Simulation summary

Crystal & Symmetry & Case & Functional & Remark & Result \\
\hline
VW(010) & Cmmm, no. 65 & 8.8 Å thick film & PBE & - & density of states within about 0.2 eV of the Fermi level 0.890 states/eV per atom \\
NbRu2Ti(110) & P4/mmm, no. 123 & 8.6 Å thick film & LDA & doubtful: it includes the strain energy of another functional's geometry & surface energy 2.71 J/m2 \\
NbSSe & R3m, no. 160 & - & LDA & - & density of states within about 0.2 eV of the Fermi level 0.901 states/eV per atom; mean Fermi velocity 2.298 10⁵ m/s \\
SSb4SeTe4 & Pm, no. 6 & 2D sheet, 2-layer-thick film & PBE+D3(BJ) & - & mean distance to the nearest neighbour 2.901 Å; height between the outermost atoms 17.07 Å; mean spacing of the layers 9.770 Å \\